First-principles data

r2SCAN meta-GGA run on tetragonal Mg5Au4Ge (P4/mmm, no. 123) finished: electrons per atom (filled shells, Au 5d) = 9.8, band centre from the Fermi level (filled shells, Au 5d) = -5.15 eV, electrons per atom (filled shells, Ge 4s) = 1.8, band centre from the Fermi level (filled shells, Ge 4s) = -8.18 eV, electrons per atom (filled shells, Ge 4p) = 3.5, band centre from the Fermi level (filled shells, Ge 4p) = -2.97 eV
r2SCAN meta-GGA run on trigonal Pd2AuSn2 (P-3m1, no. 164) finished: electrons per atom (filled shells, Pd 4d) = 9.4, band centre from the Fermi level (filled shells, Pd 4d) = -3.39 eV, electrons per atom (filled shells, Au 5d) = 9.7, band centre from the Fermi level (filled shells, Au 5d) = -4.34 eV, electrons per atom (filled shells, Sn 5s) = 1.5, band centre from the Fermi level (filled shells, Sn 5s) = -7.52 eV
r²SCAN+U run on monoclinic Li3Mn2Cl8 (C2/m, no. 12) finished: electrons per atom (filled shells, Mn 3d) = 5.1, band centre from the Fermi level (filled shells, Mn 3d) = -3.64 eV, electrons per atom (filled shells, Cl 3p) = 5.6, band centre from the Fermi level (filled shells, Cl 3p) = -2.44 eV
r²SCAN+rVV10 run on CaLa2GaN (P4/mmm) finished: electrons per atom (filled shells, La 5d) = 1.9, band centre from the Fermi level (filled shells, La 5d) = -1.72 eV, electrons per atom (filled shells, La 4f) = 0.2, band centre from the Fermi level (filled shells, La 4f) = -1.77 eV, electrons per atom (filled shells, Ga 4s) = 1.3, band centre from the Fermi level (filled shells, Ga 4s) = -5.36 eV
r2SCAN meta-GGA run on Mg8Au6Al (R-3) finished: electrons per atom (filled shells, Au 5d) = 9.8, band centre from the Fermi level (filled shells, Au 5d) = -5.16 eV, electrons per atom (filled shells, Al 3p) = 2.9, band centre from the Fermi level (filled shells, Al 3p) = -3.44 eV
r2SCAN meta-GGA run on monoclinic Sc5Pt2Ga5 (C2/m, no. 12) finished: electrons per atom (filled shells, Sc 3d) = 1.8, band centre from the Fermi level (filled shells, Sc 3d) = -1.82 eV, electrons per atom (filled shells, Pt 5d) = 8.9, band centre from the Fermi level (filled shells, Pt 5d) = -3.87 eV, electrons per atom (filled shells, Ga 4s) = 1.2, band centre from the Fermi level (filled shells, Ga 4s) = -6.56 eV
r2SCAN meta-GGA run on tetragonal BaGa2Al2 (I4/mmm, no. 139) finished: electrons per atom (filled shells, Al 3p) = 2.1, band centre from the Fermi level (filled shells, Al 3p) = -3.64 eV
r2SCAN meta-GGA run on tetragonal Ti2Pt9Cu (P4/mmm, no. 123) finished: electrons per atom (filled shells, Ti 3d) = 2.8, band centre from the Fermi level (filled shells, Ti 3d) = -3.08 eV, electrons per atom (filled shells, Pt 5d) = 8.9, band centre from the Fermi level (filled shells, Pt 5d) = -3.72 eV, electrons per atom (filled shells, Cu 3d) = 9.7, band centre from the Fermi level (filled shells, Cu 3d) = -2.07 eV
r2SCAN meta-GGA run on tetragonal HfTiRh (I4mm, no. 107) finished: electrons per atom (filled shells, Hf 5d) = 3.1, band centre from the Fermi level (filled shells, Hf 5d) = -2.07 eV, electrons per atom (filled shells, Ti 3d) = 2.8, band centre from the Fermi level (filled shells, Ti 3d) = -1.62 eV, electrons per atom (filled shells, Rh 4d) = 8.3, band centre from the Fermi level (filled shells, Rh 4d) = -3.32 eV
r2SCAN meta-GGA run on orthorhombic RbCaPbF7 (Cmcm, no. 63) finished: electrons per atom (filled shells, Rb 4p) = 6.0, band centre from the valence band top (filled shells, Rb 4p) = -6.68 eV, electrons per atom (filled shells, Pb 6s) = 0.8, band centre from the valence band top (filled shells, Pb 6s) = -6.04 eV, electrons per atom (filled shells, Pb 6p) = 0.7, band centre from the valence band top (filled shells, Pb 6p) = -2.94 eV
r²SCAN+rVV10 run on cubic Cs2AgYbCl6 (Fm-3m, no. 225) finished: electrons per atom (filled shells, Cs 5p) = 6.0, band centre from the valence band top (filled shells, Cs 5p) = -6.86 eV, electrons per atom (filled shells, Ag 4d) = 9.8, band centre from the valence band top (filled shells, Ag 4d) = -1.82 eV, electrons per atom (filled shells, Yb 5d) = 1.9, electrons per atom (filled shells, Yb 4f) = 13.2
r2SCAN meta-GGA run on orthorhombic Ca2Bi4Ti5O18 (Aea2, no. 41) finished: electrons per atom (filled shells, Bi 6s) = 1.8, band centre from the valence band top (filled shells, Bi 6s) = -8.03 eV, electrons per atom (filled shells, Bi 6p) = 1.3, band centre from the valence band top (filled shells, Bi 6p) = -3.60 eV, electrons per atom (filled shells, Ti 3d) = 2.0, band centre from the valence band top (filled shells, Ti 3d) = -3.18 eV
r²SCAN+rVV10 run on monoclinic VTeS2 (P2/m, no. 10) finished: electrons per atom (filled shells, V 3d) = 3.8, band centre from the Fermi level (filled shells, V 3d) = -3.02 eV, electrons per atom (filled shells, Te 5s) = 1.9, band centre from the Fermi level (filled shells, Te 5s) = -11.16 eV, electrons per atom (filled shells, Te 5p) = 4.0, band centre from the Fermi level (filled shells, Te 5p) = -2.77 eV
r2SCAN meta-GGA run on hexagonal Ti3Ni2IrGa3 (P-62m, no. 189) finished: electrons per atom (filled shells, Ti 3d) = 2.9, band centre from the Fermi level (filled shells, Ti 3d) = -2.04 eV, electrons per atom (filled shells, Ni 3d) = 8.8, band centre from the Fermi level (filled shells, Ni 3d) = -2.32 eV, electrons per atom (filled shells, Ir 5d) = 8.0, band centre from the Fermi level (filled shells, Ir 5d) = -3.49 eV
r2SCAN meta-GGA run on orthorhombic Pb4IF7 (Cmcm, no. 63) finished: electrons per atom (filled shells, F 2p) = 5.6, band centre from the valence band top (filled shells, F 2p) = -3.59 eV
r²SCAN+rVV10 run on rhombohedral CsIn2AcI6 (R3, no. 146) finished: electrons per atom (filled shells, Cs 5p) = 6.0, band centre from the valence band top (filled shells, Cs 5p) = -8.52 eV, electrons per atom (filled shells, In 5s) = 1.9, band centre from the valence band top (filled shells, In 5s) = -2.96 eV, electrons per atom (filled shells, In 5p) = 1.0, electrons per atom (filled shells, Ac 6d) = 1.7